First-principles data

low-density a-InGaZnO$_{4}$ model with ρ = 5.24 g·cm⁻³, O atom (bonded to 1 Ga and 3 Zn; 2.87 Å from the defect) at an O vacancy holding one H (charge -1; as H on metal; the missing O was bonded to 1 In, 1 Ga and 1 Zn; nearest metals Ga at 1.8 Å, Zn at 2.1 Å, In at 2.3 Å, Zn at 2.9 Å and Zn at 3.2 Å)
functional: LAK on r2SCAN geometries
remark: such values missed their lab check; a learned potential made the glass; it may ionize in a larger cell; metals trap two of the electrons, and in HSE06 such forms are almost never as stable as charge +1
quadrupole coupling C_Q of ¹⁷O: -2.48 MHz